crystal & case & theory & remark & result \\
\hline
(11-20) facet of α-AlF3 & ligand transfer F* + HCl → Cl* + HF, which hands Cl to a top Al atom (originally bonded to 5 F), 1.39 nm² surface cell & HSE06-D3(BJ)//r2SCAN+rVV10 & r2SCAN+rVV10 missed its lab check on barriers; a lower path may exist & energy barrier from the adsorbed state 0.48 eV; transition state energy with respect to the separated reactants -0.28 eV; energy barrier of the back reaction from the adsorbed products 0.65 eV; max_(i<j) (E_j − E_i) along the reaction path, including desorption 1.12 eV \\
bare (10-10) surface of wurtzite ZnO & ligand transfer O* + BBr3 → O-BBr2* + Br*, which hands Br to a top Zn atom (originally bonded to 3 O), 1.34 nm² surface cell & r2SCAN+rVV10 & not checked against measurements; no saddle was found & activation barrier relative to the initial state 0.00 eV \\
α-cristobalite SiO2(101) surface with a single-silanol density of 4.9 nm⁻² & reaction O-H* + SiMe3Cl + NH3 → O-SiMe3* + NH3·HCl (first ligand exchange), 1.63 nm² surface cell & rev-vdW-DF2//r2SCAN+rVV10 & r2SCAN+rVV10 missed its lab check on barriers; a higher saddle may lie on the way; the saddle covers only a later part of the step & activation barrier from the start of the path 1.16 eV; E_TS relative to separated reactants -0.40 eV; reverse barrier height with respect to the products in their adsorbed state 1.23 eV \\
otherwise adsorbate-free Si(001)-(2×1) & reaction F* + H* → HF(g) (recombinative desorption) at the two atoms of one dimer (Ge-F and Ge-H), 2.36 nm² surface cell & RPBE//r2SCAN+rVV10 & r2SCAN+rVV10 missed its lab check on barriers & reaction barrier 1.57 eV; reverse barrier height with respect to the products in their adsorbed state 0.53 eV \\
GeO2 with an amorphous structure & reaction Ge-O + H2O → Ge-OH + H-O of one molecule with one Ge-O bond, mean value for 3 representative bonds & r2SCAN on r2SCAN+rVV10 geometries & barely checked against measurements; a learned potential made the glass; probably about 0.2 eV too low, to judge by coupled cluster on molecules; at some sites the attacked bond doesn't fully break; at some sites it includes the molecule's move from another atom, where it may react more easily & reaction barrier measured from the molecule's most stable state beside the bond 1.38 eV \\
otherwise clean Si(001)-2×1, calculated in a cell of four dimers & reaction H* + H* → H2(g) (recombinative desorption) at neighbouring atoms of two dimers in one row (Si-H and Si-H), 1.18 nm² surface cell & RPBE//r2SCAN+rVV10 & r2SCAN+rVV10 missed its lab check on barriers; a bare dimer is flat rather than buckled in some state; a state with two lone dangling bonds may have a lower, spin-polarized form; an unconfirmed saddle & reaction barrier 2.06 eV \\
(0001) facet of hexagonal La2O3 bearing 10.0 hydroxyl (OH) groups per square nanometer & reaction OH* + aniline → NHPh* + H2O, 1.20 nm² supercell & HSE06-D3(BJ)//r2SCAN+rVV10 & r2SCAN+rVV10 missed its lab check on barriers; includes a rearrangement of the surface; the slab has a lower form; the surface has many forms, and lower ones may exist & reaction barrier from the adsorbed state 0.36 eV \\
a-Al2O3 (7.2 OH/nm²) & reaction C3H9Si* + H2 → C3H10Si + H* at a full inhibitor layer of hexamethyldisilazane (bound by SiMe3(NHSiMe3) + H* → SiC3H9* + SiC3H11N; 2.7 per nm²), 1.11 nm² supercell & r2SCAN+rVV10 & this method missed its lab check on layers' densities and losses; one patch of a glass that a learned potential made; the slab has a lower form & reaction barrier from the adsorbed state 2.19 eV; E_TS relative to the separated reactants 2.14 eV; final-state energy with products adsorbed, relative to reactants at infinite separation 1.06 eV; ΔE, separated reactants → separated products 1.42 eV; E_des of the gaseous product 0.36 eV \\